KAg2SbSe4 in I-42m, +1% biaxial strain in the (100) plane, other dimensions held
functional: r²SCAN
average nearest-neighbor distance: 2.660 angstrom
minimum first-shell coordination distance d$_{min}$ of K: 3.363 angstrom
longest K–X distance (X = first-shell neighbor): 3.363 angstrom

TiMo$_{2}$ in Cmmm, in the unit cell of TiNb$_{2}$
functional: r²SCAN
average nearest-neighbor distance: 2.795 angstrom
mean radius of the first coordination shell around the molybdenum site: 2.893 angstrom

HfPt$_{3}$B in Pm-3m, in the unit cell of HfRh$_{3}$B
functional: r²SCAN
average nearest-neighbor distance: 2.218 angstrom
Pt-site bond length averaged over the 2 nearest neighbours: 2.048 angstrom

CoB in Cmcm, [010]–[100] shear strain: +2.25%
functional: r²SCAN
average nearest-neighbor distance: 1.943 angstrom
minimum first-shell coordination distance d$_{min}$ of B: 1.834 angstrom
longest B–X distance (X = first-shell neighbor): 2.129 angstrom

MgMoNi2C in P4/mmm, on the lattice of MgFeNi2C
functional: GGA-PBEsol
average nearest-neighbor distance: 2.027 angstrom
Mo-site bond length averaged over the 2 nearest neighbours: 1.852 angstrom

Cd4SeTe3 in Cmmm, on the lattice of Ca4SeTe3
functional: r²SCAN
average nearest-neighbor distance: 3.103 angstrom
Cd-site bond length averaged over the 6 nearest neighbours: 3.137 angstrom

K$_{2}$NaH$_{2}$F in Cm, +2.4% (001) biaxial strain, out-of-plane dimension fixed
functional: r²SCAN
average nearest-neighbor distance: 2.563 angstrom
minimum first-shell coordination distance d$_{min}$ of K: 2.589 angstrom
longest K–X distance (X = first-shell neighbor): 2.888 angstrom

Ba2AuN in R-3m
functional: HSE
average nearest-neighbor distance: 2.938 angstrom
lattice constant a: 4.063 angstrom
lattice constant c: 23.96 angstrom
Ba-site bond length averaged over the 3 nearest neighbours: 2.770 angstrom

AgCuSn in P-6m2, in the unit cell of AgCuGa
functional: r²SCAN
average nearest-neighbor distance: 2.582 angstrom
Sn-site bond length averaged over the 3 nearest neighbours: 2.469 angstrom

AuSbSe$_{2}$ in R-3m, in the unit cell of AuIrSe$_{2}$
functional: HSE
average nearest-neighbor distance: 2.311 angstrom
Sb-site bond length averaged over the 6 nearest neighbours: 2.591 angstrom

Al$_{7}$NP$_{6}$ in I-4m2, in the unit cell of Ga$_{7}$NP$_{6}$
functional: HSE
average nearest-neighbor distance: 2.291 angstrom
Al-site bond length averaged over the 4 nearest neighbours: 2.313 angstrom

AlHfPd$_{2}$ in P4/mmm, in the unit cell of MgHfPd$_{2}$
functional: GGA-PBEsol
average nearest-neighbor distance: 2.780 angstrom
Al-site bond length averaged over the 8 nearest neighbours: 2.747 angstrom